Computed values

BEEF-vdW on rev-vdW-DF2 geometries run on pristine (0001) facet of Ti, ordered monolayer of the amine C18H39N (R-NH2 → RNH2*, R = octadecyl), 4.49 molecules/nm², 1 per cell (remark: not checked against measurements; r2SCAN+rVV10's magnetism here may be an artefact) finished: bare-surface work function Φ0 = 4.53 eV
HSE06 run on hexagonal La2O3 [P-3m1], Mn on La's site, charge +1, spin 3/2, about Cs symmetry, nucleus: La with 7 O at 2.35 to 2.71 Å, 4.02 Å from the atom with the most spin, mean of 2 alike (remark: this charge is never the stable one) finished: spin density integrated over the atom's Voronoi cell = 0.005 electrons, spin-up minus spin-down p occupation in the atom's PAW sphere = 0.001 electrons, integrated d spin density inside the atomic PAW sphere = 0.003 electrons, Nf↑ − Nf↓ in the atom's PAW sphere = 0.001 electrons